Simulation summary

At the PBEsol level, RhIr3O8 (space group Cmmm, orthorhombic) ((001) plane strained biaxially by +2%, remaining dimensions unchanged) shows a mean density of states in a window of roughly ±0.4 eV centred on E_F of 0.495 states/eV per atom.
According to r2SCAN, Ti3MoAl8 (space group Imm2, orthorhombic) has a mean density of states in a window of roughly ±0.4 eV centred on E_F of 0.515 states/eV per atom.
At the WC level, MoReS2Se2 (space group P3m1, trigonal) shows a mean density of states in a window of roughly ±0.4 eV centred on E_F of 0.457 states/eV per atom, a near-E_F spin polarization of 6.35 % and a max. atomic spin moment m_s of 0.266 μ_B.
According to WC, Ir5B4 (space group P6_3/mmc, hexagonal) has a mean density of states in a window of roughly ±0.4 eV centred on E_F of 0.396 states/eV per atom.